Mg2NaRbSb2 [#99] (on the lattice of RbNaMg2As2) was studied in HSE06, where its theoretical smallest direct gap equals 1.752 eV.